DFT results

Crystal & System & Functional & Remark & Ru 3d5/2 XPS peak position on a Fermi-referenced binding-energy scale calibrated with one measured line [eV] & Binding energy offset of the ruthenium 3d5/2 photoemission peak from the substrate's own peak [eV] \\
\hline
bare Ru(0001) & surface Ru atom (bonded to 9 Ru, and to N and Ta of the adsorbate; 0.2 Å above the adsorbate-free surface's top heavy atom; one of 3 alike) beside the adsorbed product of the step Ta(NMe2)5 → Ta(NMe2)4* + NMe2*, coverage 0.99 per nm² & RPBE ΔSCF on r²SCAN+rVV10 geometries & its lab check passed, but had no case like this; the product may have lower forms & 279.82 & -0.17 \\